Simulation summary

At the r²SCAN+rVV10 level, the Sr-Ir compound SrIr (space group P6_3/mmc, hexagonal) shows an electrons per atom (filled shells, Ir 5d) of 8.2 and a band centre from the Fermi level (filled shells, Ir 5d) of -2.84 eV.
At the r²SCAN+rVV10 level, C7H7Ag2BrO8S (space group P-1, triclinic) shows an electrons per atom (filled shells, Ag 4d) of 9.9, a band centre from the valence band top (filled shells, Ag 4d) of -1.56 eV, an electrons per atom (filled shells, H 1s) of 0.4, a band centre from the valence band top (filled shells, H 1s) of -7.19 eV, an electrons per atom (filled shells, C 2p) of 2.6 and a band centre from the valence band top (filled shells, C 2p) of -5.49 eV.
According to r²SCAN+rVV10, C14H10IN (space group Cc, monoclinic) has an electrons per atom (filled shells, C 2p) of 2.8, a band centre from the valence band top (filled shells, C 2p) of -4.86 eV, an electrons per atom (filled shells, H 1s) of 0.7, a band centre from the valence band top (filled shells, H 1s) of -6.04 eV, an electrons per atom (filled shells, N 2p) of 3.3 and a band centre from the valence band top (filled shells, N 2p) of -6.31 eV.
At the r²SCAN level, stannite Cu2HgSnSe4 (space group I-42m, tetragonal) shows an electrons per atom (filled shells, Cu 3d) of 9.8, a band centre from the Fermi level (filled shells, Cu 3d) of -1.99 eV, an electrons per atom (filled shells, Hg 5d) of 10, a band centre from the Fermi level (filled shells, Hg 5d) of -7.29 eV, an electrons per atom (filled shells, Sn 5s) of 1.4 and a band centre from the Fermi level (filled shells, Sn 5s) of -8.52 eV.
According to r²SCAN, Zr2AsTe (space group P6_3/mmc, hexagonal) has an electrons per atom (filled shells, Zr 4d) of 3.2, a band centre from the Fermi level (filled shells, Zr 4d) of -3.03 eV, an electrons per atom (filled shells, As 4s) of 1.5, a band centre from the Fermi level (filled shells, As 4s) of -12.23 eV, an electrons per atom (filled shells, As 4p) of 3.7 and a band centre from the Fermi level (filled shells, As 4p) of -4.34 eV.
According to r²SCAN, IrZn4Ga (space group C2/c) has an electrons per atom (filled shells, Ir 5d) of 8.5, a band centre from the Fermi level (filled shells, Ir 5d) of -3.00 eV, an electrons per atom (filled shells, Zn 3d) of 10, a band centre from the Fermi level (filled shells, Zn 3d) of -7.84 eV, an electrons per atom (filled shells, Ga 4s) of 1.5 and a band centre from the Fermi level (filled shells, Ga 4s) of -7.43 eV.
At the r²SCAN+rVV10 level, the cesium cadmium bromide Cs2CdBr4 (space group P2_1/c, monoclinic) shows an electrons per atom (filled shells, Cs 5p) of 6.0, a band centre from the valence band top (filled shells, Cs 5p) of -6.56 eV, an electrons per atom (filled shells, Cd 4d) of 10, a band centre from the valence band top (filled shells, Cd 4d) of -6.98 eV, an electrons per atom (filled shells, Br 4p) of 5.7 and a band centre from the valence band top (filled shells, Br 4p) of -0.95 eV.
According to r²SCAN, VCoNiRh (space group Pmmm) has an electrons per atom (filled shells, Rh 4d) of 8.3 and a band centre from the Fermi level (filled shells, Rh 4d) of -3.65 eV.
At the r²SCAN+rVV10 level, C17H12I2N2O2 (space group C2, monoclinic) shows an electrons per atom (filled shells, N 2p) of 3.2, a band centre from the valence band top (filled shells, N 2p) of -5.83 eV, an electrons per atom (filled shells, I 5p) of 4.9 and a band centre from the valence band top (filled shells, I 5p) of -2.06 eV.
According to r²SCAN+U+rVV10, the francium nickel bromide Fr2NiBr5 (space group I4mm, tetragonal) has an electrons per atom (filled shells, Ni 3d) of 8.3, a band centre from the valence band top (filled shells, Ni 3d) of -3.49 eV, an electrons per atom (filled shells, Br 4p) of 5.5 and a band centre from the valence band top (filled shells, Br 4p) of -1.43 eV.
At the r²SCAN+rVV10 level, the Fr-Zn-Bi compound FrZnBi (space group P-6m2, hexagonal) shows an electrons per atom (filled shells, Zn 3d) of 10, a band centre from the Fermi level (filled shells, Zn 3d) of -7.25 eV, an electrons per atom (filled shells, Bi 6s) of 1.9, a band centre from the Fermi level (filled shells, Bi 6s) of -10.58 eV, an electrons per atom (filled shells, Bi 6p) of 4.5 and a band centre from the Fermi level (filled shells, Bi 6p) of -1.73 eV.
According to r²SCAN+U, Ni3MoO4(TeO3)2 (space group P2_12_12_1, orthorhombic) has an electrons per atom (filled shells, Te 5p) of 1.9, a band centre from the valence band top (filled shells, Te 5p) of -4.13 eV, an electrons per atom (filled shells, O 2p) of 5.0 and a band centre from the valence band top (filled shells, O 2p) of -2.93 eV.
According to r²SCAN, NZP-type RbTi2(PO4)3 has an electrons per atom (filled shells, Rb 4p) of 6.0, a band centre from the valence band top (filled shells, Rb 4p) of -8.13 eV, an electrons per atom (filled shells, Ti 3d) of 1.9, a band centre from the valence band top (filled shells, Ti 3d) of -3.90 eV, an electrons per atom (filled shells, P 3p) of 1.0 and a band centre from the valence band top (filled shells, P 3p) of -5.14 eV.
According to r²SCAN, WMo3B4 (space group Amm2) has an electrons per atom (filled shells, W 5d) of 4.9, a band centre from the Fermi level (filled shells, W 5d) of -4.14 eV, an electrons per atom (filled shells, Mo 4d) of 5.2, a band centre from the Fermi level (filled shells, Mo 4d) of -3.85 eV, an electrons per atom (filled shells, B 2p) of 2.5 and a band centre from the Fermi level (filled shells, B 2p) of -5.65 eV.
According to r²SCAN, the vanadium arsenide VAs (space group P-6m2, hexagonal) has an electrons per atom (filled shells, V 3d) of 4.1, a band centre from the Fermi level (filled shells, V 3d) of -1.82 eV, an electrons per atom (filled shells, As 4s) of 1.6, a band centre from the Fermi level (filled shells, As 4s) of -11.58 eV, an electrons per atom (filled shells, As 4p) of 3.6 and a band centre from the Fermi level (filled shells, As 4p) of -3.80 eV.
At the r²SCAN level, the rubidium potassium vanadium oxide Rb2K2V2O7 (space group C2/m, monoclinic) shows an electrons per atom (filled shells, O 2p) of 4.9 and a band centre from the valence band top (filled shells, O 2p) of -1.58 eV.
At the r²SCAN level, the yttrium magnesium palladium germanide Y2MgPd4Ge3 (space group P-4m2, tetragonal) shows an electrons per atom (filled shells, Ge 4p) of 3.1 and a band centre from the Fermi level (filled shells, Ge 4p) of -3.22 eV.
At the r²SCAN level, the Sr-Au-Ga-Al compound Sr2AuGa3Al4 (space group P-4m2, tetragonal) shows an electrons per atom (filled shells, Au 5d) of 9.6, a band centre from the Fermi level (filled shells, Au 5d) of -5.33 eV, an electrons per atom (filled shells, Ga 4s) of 1.1, a band centre from the Fermi level (filled shells, Ga 4s) of -6.79 eV, an electrons per atom (filled shells, Ga 4p) of 2.6 and a band centre from the Fermi level (filled shells, Ga 4p) of -2.96 eV.
According to r²SCAN, the hafnium zirconium niobium nitride HfZr2NbN (space group P4/mmm, tetragonal) has an electrons per atom (filled shells, Hf 5d) of 2.7, a band centre from the Fermi level (filled shells, Hf 5d) of -2.07 eV, an electrons per atom (filled shells, Zr 4d) of 2.9, a band centre from the Fermi level (filled shells, Zr 4d) of -1.92 eV, an electrons per atom (filled shells, Nb 4d) of 4.3 and a band centre from the Fermi level (filled shells, Nb 4d) of -1.27 eV.
At the r²SCAN+rVV10 level, SnCl2F2 (space group P-1, triclinic) shows an electrons per atom (filled shells, F 2p) of 5.6 and a band centre from the valence band top (filled shells, F 2p) of -4.26 eV.
At the r²SCAN level, the sodium lithium fluoride NaLi5F6 (space group C2/m, monoclinic) shows an electrons per atom (filled shells, F 2p) of 5.8 and a band centre from the valence band top (filled shells, F 2p) of -1.04 eV.
At the r²SCAN+rVV10 level, Li2CaAt4 (space group C2/m) shows an electrons per atom (filled shells, At 6p) of 5.7 and a band centre from the valence band top (filled shells, At 6p) of -1.43 eV.
According to r²SCAN, the La-Y-Ag-Ga compound LaYAgGa (space group F-43m, cubic) has an electrons per atom (filled shells, La 5d) of 2.3, a band centre from the Fermi level (filled shells, La 5d) of -2.12 eV, an electrons per atom (filled shells, La 4f) of 0.2, a band centre from the Fermi level (filled shells, La 4f) of -1.40 eV, an electrons per atom (filled shells, Y 4d) of 1.8 and a band centre from the Fermi level (filled shells, Y 4d) of -1.96 eV.
According to r²SCAN+rVV10, the rubidium thallium silver bromide Rb2Tl3AgBr6 (space group C2/m, monoclinic) has an electrons per atom (filled shells, Rb 4p) of 6.0, a band centre from the valence band top (filled shells, Rb 4p) of -10.00 eV, an electrons per atom (filled shells, Tl 6s) of 1.9, a band centre from the valence band top (filled shells, Tl 6s) of -3.94 eV, an electrons per atom (filled shells, Tl 6p) of 0.8 and an electrons per atom (filled shells, Ag 4d) of 9.9.
According to r²SCAN, the zinc indium ruthenium oxide Zn2InRuO6 (space group C2/c, monoclinic) has an electrons per atom (filled shells, Ru 4d) of 5.5, a band centre from the valence band top (filled shells, Ru 4d) of -4.13 eV, an electrons per atom (filled shells, O 2p) of 5.0 and a band centre from the valence band top (filled shells, O 2p) of -3.33 eV.
According to r²SCAN, the neodymium aluminum germanide Nd2Al3Ge4 (space group Cmce, orthorhombic) has an electrons per atom (filled shells, Nd 5d) of 2.3, a band centre from the Fermi level (filled shells, Nd 5d) of -3.21 eV, an electrons per atom (filled shells, Al 3p) of 1.9, a band centre from the Fermi level (filled shells, Al 3p) of -5.03 eV, an electrons per atom (filled shells, Ge 4s) of 1.3 and a band centre from the Fermi level (filled shells, Ge 4s) of -8.82 eV.
At the r²SCAN level, the yttrium ruthenium iridium boride Y2Ru2Ir3B4 (space group Fmmm, orthorhombic) shows an electrons per atom (filled shells, Y 4d) of 1.9, a band centre from the Fermi level (filled shells, Y 4d) of -2.83 eV, an electrons per atom (filled shells, Ru 4d) of 7.3, a band centre from the Fermi level (filled shells, Ru 4d) of -2.48 eV, an electrons per atom (filled shells, Ir 5d) of 7.8 and a band centre from the Fermi level (filled shells, Ir 5d) of -3.81 eV.
According to r²SCAN, the La-Ni-Sn compound La12Ni6Sn (space group Im-3, cubic) has an electrons per atom (filled shells, Sn 5s) of 1.4, a band centre from the Fermi level (filled shells, Sn 5s) of -7.20 eV, an electrons per atom (filled shells, Sn 5p) of 3.0 and a band centre from the Fermi level (filled shells, Sn 5p) of -1.81 eV.
According to r²SCAN+U, the magnesium iron oxide Mg3Fe3O8 (space group R-3m, rhombohedral) has an electrons per atom (filled shells, Fe 3d) of 5.7, a band centre from the Fermi level (filled shells, Fe 3d) of -5.56 eV, an electrons per atom (filled shells, O 2p) of 5.3 and a band centre from the Fermi level (filled shells, O 2p) of -2.64 eV.
At the r²SCAN+rVV10 level, Ba2AgO2Cl (space group R-3m) shows an electrons per atom (filled shells, Cl 3p) of 5.8 and a band centre from the valence band top (filled shells, Cl 3p) of -3.13 eV.
At the r²SCAN level, the Y-Ru-In compound Y6RuIn2 (space group Pmm2, orthorhombic) shows an electrons per atom (filled shells, Y 4d) of 1.9, a band centre from the Fermi level (filled shells, Y 4d) of -1.44 eV, an electrons per atom (filled shells, Ru 4d) of 7.5, a band centre from the Fermi level (filled shells, Ru 4d) of -2.01 eV, an electrons per atom (filled shells, In 5s) of 1.2 and a band centre from the Fermi level (filled shells, In 5s) of -5.57 eV.
According to r²SCAN+rVV10, C9H9Br3N2O3 (space group P-1) has an electrons per atom (filled shells, N 2p) of 3.6, a band centre from the valence band top (filled shells, N 2p) of -5.96 eV, an electrons per atom (filled shells, Br 4p) of 5.0 and a band centre from the valence band top (filled shells, Br 4p) of -2.92 eV.